DFT results

Sc4TiO4Se4 [C2/m], (110) surface, 10.1 Å film by BEEF-vdW → E_vac − E_VBM 5.79 eV
Cs2BaCd2O4 [C2/m], (010) surface, 4.0 Å film by PBEsol → calculated band gap 1.79 eV
ScY2Mg(110) surface [P4/mmm], 7.4 Å thick by r2SCAN → specific surface energy 1.05 J m⁻²
ZnSc2 [I4/mmm] by HSE06 → calculated band gap 0.00 eV